Simulation summary

PBE0-D3(BJ) predicts that the gas-phase reaction Ru(allyl)2(CO)2 + H2 → Ru(allyl)H(CO)2 + propene (remark: not checked against measurements; oxidative addition wasn't searched) has an activation enthalpy at 298 K (one step, from separated reactants) of 105.6 kJ/mol and an activation entropy at 298 K and 1 bar (one step, from separated reactants) of -102 J/(mol K).
PBE0-D3(BJ)//ωB97X-D3(BJ) gives vapor-phase SiH₄ addition to MoO₂Br₂ producing MoO(SiH₃)(OH)Br₂ (remark: not checked against measurements) an activation enthalpy at 298 K (from separated reactants, singlet path) of 155.3 kJ/mol.